First-principles data

We ran r2SCAN+rVV10//rev-vdW-DF2 on the dissociation of adsorbed Mo(NH)F4 into adsorbed MoNF4 and H on Mo/N-terminated β-Mo2N(001) (remark: the same calculation in rev-vdW-DF2 missed its lab check) and found that its intrinsic activation energy of the surface step, from the adsorbed reactant is 1.41 eV.

We ran r2SCAN+rVV10 on polar orthorhombic (Pca21) ZrO2 with Yb on 12.5% of the cation sites and compensating vacancies on 3.12% of the O sites (stress-free, one quasi-random Zr28Yb4O62 cell, lowest unconstrained path found for polarization reversal in 32 formula units) (remark: 4f levels left out) and found that its V‡ per cation site is 34.28 Å³ and its calculated band gap E_g (at the transition state) is 4.17 eV.